Computed values

According to r²SCAN, MgRh6Ge4 (P-6m2) has an ε′(633 nm) of 1.2 and an imaginary part of the dielectric function at 633 nm of 18.
At the r²SCAN level, HfTiFe2 (P4/mmm) shows an ε′(633 nm) of 21 and an imaginary part of the dielectric function at 633 nm of 33.
At the r²SCAN level, Sc4AsTeSe2 (P2/m) shows an ε′(633 nm) of 1.9 and an imaginary part of the dielectric function at 633 nm of 4.9.
According to r²SCAN, aluminum (R-3m) has an ε′(633 nm) of -63 and an imaginary part of the dielectric function at 633 nm of 20.
At the r²SCAN level, Y2Cu2Zn (P4/mbm) shows an ε′(633 nm) of -8.3 and an imaginary part of the dielectric function at 633 nm of 11.
According to r²SCAN, La3Ni2Al3 (Cmcm) has an ε′(633 nm) of -4.9 and an imaginary part of the dielectric function at 633 nm of 20.
At the r²SCAN level, Cu6AgGa (P-6m2) shows an ε′(633 nm) of -18 and an imaginary part of the dielectric function at 633 nm of 9.5.
At the r²SCAN level, Ca3MgPd8 (R3m) shows an ε′(633 nm) of -7.8 and an imaginary part of the dielectric function at 633 nm of 14.
At the r²SCAN level, Ce2Rh6P (Fm-3m) shows an ε′(633 nm) of 15 and an imaginary part of the dielectric function at 633 nm of 21.
According to r²SCAN, Sc4SbN3 (P63/mmc) has an ε′(633 nm) of -4.4 and an imaginary part of the dielectric function at 633 nm of 5.0.
According to r²SCAN, CeEuCo4Si4 (P4/mmm) has an ε′(633 nm) of -1.1 and an imaginary part of the dielectric function at 633 nm of 15.
At the r²SCAN level, SrCu5Ga2 (Immm) shows an ε′(633 nm) of -19 and an imaginary part of the dielectric function at 633 nm of 9.0.